Calculated properties

Formula  Case  Theory  Remark  Shift of the centroid of the O K-edge absorption (relative to the same atom without the defect, mean over 33 sites) [eV]  Shift of the centroid of the O K-edge absorption (relative to the same atom without the defect, lowest of 33 sites) [eV]  Shift of the centroid of the O K-edge absorption (relative to the same atom without the defect, highest of 33 sites) [eV]  Scatter (1σ) of the shift of the centroid of the O K-edge absorption (over 33 sites) [eV]  Shift of the centroid of the O K-edge absorption (relative to the same atom without the defect, mean over the 28 sites where it's bonded to 3 Ga) [eV]
amorphous Ga$_2$O$_3$  O atom (of those within 4 Å) whose 1s level changes most at an O vacancy (charge 0)  r2SCAN with a full core hole  such values missed their lab check; a learned potential made the glass; some sites include a lasting rearrangement of the glass  -0.10  -0.59  0.31  0.20  -0.09